Calculated properties

free pair of neutral hydrogen and iridium atoms, lowest electronic state found, head-on collision, by centre-of-mass energy | scalar-relativistic MP2 (remark: not checked against measurements; lacks spin-orbit coupling, which matters here) | distance of closest approach (at 1 eV) 1.092 Å | distance of closest approach (at 3 eV) 1.034 Å | distance of closest approach (at 10 eV) 0.909 Å | distance of closest approach (at 30 eV) 0.743 Å | distance of closest approach (at 100 eV) 0.543 Å
clean Ru(0001) surface, reaction [C5H6O2]H* + HfCp(OMe)3 → [C5H6O2]Hf(C5H5)(OMe)2* + MeOH (HfCp(OMe)3 = (cyclopentadienyl)trimethoxohafnium) at a full inhibitor layer of acetylacetone (enol) (bound by Hacac → C5H7O2* + ½ H2; 2.5 per nm²), 1.57 nm² cell | r²SCAN+rVV10 | Bader charge of the reacting H atom at the transition state 0.65 e | Bader charge of the reacting Hf atom at the transition state 2.56 e
amorphous In2O3, 18 non-hydroxyl O atoms (those within 4 Å of the defect) at an O vacancy holding two H (charge +2; as one H on metal and a hydroxyl; the missing O was bonded to 4 In; nearest metals In at 2.1 Å, In at 2.5 Å, In at 2.8 Å, In at 2.9 Å and In at 3.5 Å) | DFT-r2SCAN (remark: not checked against measurements; a learned potential made the glass; without the cell's charged background, about 0.2 eV higher per unit of positive charge) | mean initial-state O 1s binding-energy shift (relative to the same atoms without the defect) 0.14 eV
Σ41 (540)[001] symmetric tilt grain boundary in bcc W | PBEsol + Landauer transport (remark: the same calculation in r2SCAN missed its lab check) | specific resistance 0.783 fΩ m² | mean electron reflection probability 41.2 % | Landauer conductance per area 0.5268 ×10¹⁵ S/m²
SrTiO3 perovskite, (001) film at -0.5% biaxial strain, space group I4cm, pseudocubic axes a ≤ b | r²SCAN+rVV10 (remark: not checked against measurements; functionals disagree on whether it's polar; the cell is polar, so this may be a frozen ferroelectric's response; omits the quantum motion that keeps real SrTiO3 non-polar) | ionic polarization from formal charges 7.9 μC/cm²
GaBr2⁻ formation by electron attachment to gas-phase GaFBr2 with loss of a neutral fluorine atom | B2GP-PLYP-D3(BJ)//ωB97X-D3(BJ) (remark: not checked against measurements) | thermochemical threshold energy at 0 K 2.03 eV
superlattice extrinsic stacking fault on (1 1 1) with displacement vector 1/3[-1 -1 2] on each of two planes in L12 Al3Lu | DFT-r2SCAN | excess volume per area -0.13 Å | shortest Al-Al distance 2.73 Å | shortest Al-Lu distance 2.91 Å | shortest Lu-Lu distance 4.13 Å
gas-phase abstraction Ru(CH3)Cp(CO)2 + OH → Ru(CH2)Cp(CO)2 + H2O | r²SCAN-D4//ωB97X-D3(BJ) (remark: the same calculation in ωB97M-V missed its lab check on transition metals' reaction enthalpies) | reaction enthalpy at 298 K -81.4 kJ/mol